Zn MOF-74 with Cu on 3 of six sites and N on its rings | Our DFT code (PBE-D4) | magnitude of the PH$_3$ adsorption energy: 79.6 kJ/mol | mass density (ρ): 1.35 g cm⁻³ | largest cavity diameter (LCD): 11.2 angstrom | maximum diameter of a sphere that can diffuse through: 10 angstrom
LaYNi$_3$ in Aem2 | r2SCAN meta-GGA | net magnetic moment μ: 0.00 μB per atom
ordered Ba$_{0.2}$Ca$_{0.8}$Te in R-3m | r²SCAN+rVV10 | E$_{form}$: -1.95 eV/atom
threefold-coordinated oxygen vacancy adjacent to Si in polar HfO$_2$ at Δμ(O) = −2 eV | VASP (PBEsol, Makov-Payne) | thermal trap depth of the first electron: 1.32 eV | optical ionisation energy of the first captured electron: 2.65 eV | effective correlation energy U: -0.492 eV | binding energy: 1.06 eV
RaWS$_4$ in I-4 | HSE06 hybrid DFT | calculated energy gap: 2.53 eV
ZrTa2B6 in P6/mmm | r2SCAN meta-GGA | net magnetic moment μ: 0.00 μB per atom
La$_3$Mg$_3$Ni$_2$Au(11-21) slab in P-6, non-spin-polarized | r2SCAN meta-GGA | surface energy per unit area: 0.93 J m⁻²
Si(111) surface with 2/3 ML H and 1/3 ML SH at a strain of +2% | Our DFT code (LDA) (remark: counted from the hydrogen-terminated face) | induced surface stress: 0.135 N/m